Compound & Symmetry & Case & Theory & Calculated band gap [eV] \\
\hline
(010) K$_{2}$AuCoO$_{4}$ surface & Amm2, No. 38 & 11.1 Å film & r2SCAN & 0.43 \\
Mg$_{2}$AlGa$_{3}$S$_{4}$Se$_{4}$ & P1, No. 1 & - & PBEsol & 2.29 \\
(10$\bar{1}$0) Ti$_{2}$NbAl$_{3}$ surface & P$\bar{3}$m1, No. 164 & 7.8 Å film & optB88-vdW & 0.00 \\
(100) Zr$_{2}$PtGa$_{2}$ surface & P4/mbm, No. 127 & 13.0 Å film & HISS & 0.00 \\
(110) MgY$_{2}$Sc surface & P4mm, No. 99 & 9.9 Å film & HSE06 & 0.00 \\
(100) NiTe surface & I4/m, No. 87 & 13.6 Å film & PBEsol & 0.00 \\
TiW$_{2}$NbO$_{8}$ & - & slab cut parallel to the (010) plane, about 10 Å thick (on the ordered crystal's own axes), with Se for the outermost O & optPBE-vdW & 0.00 \\
(10$\bar{1}$0) Mg$_{3}$La$_{3}$Au$_{2}$In surface & P$\bar{6}$2m, No. 189 & 19.6 Å film & HISS & 0.00 \\
Ni$_{2}$AlGe$_{3}$ & C222$_{1}$, No. 20 & - & HSE06 & 0.00 \\
(11$\bar{2}$0) KBaBi surface & P6$_{3}$/mmc, No. 194 & 12.1 Å film & HSE06 & 0.31 \\
HfPt$_{4}$S$_{4}$Se$_{6}$ & C2/m, No. 12 & nanosheet, 1 layer & rVV10 & 1.05 \\
Ba6Mg6As5PH6 & P31m & - & DD-RSH-CAM & 2.56 \\
(101) VPt$_{4}$ surface & I4/m, No. 87 & 9.8 Å film & r2SCAN & 0.00 \\
Ba2CuZn & R3m & (11-20) surface, 6.7 Å film & r²SCAN+SOC & 0.00 \\
(001) Hf$_{2}$Ta$_{2}$NbC$_{5}$ surface & I4/mmm, No. 139 & 11.2 Å film & HSE06 & 0.00 \\
(001) cryolite-type Na$_{3}$ScF$_{6}$ surface & - & 8.1 Å film & LDA & 6.40 \\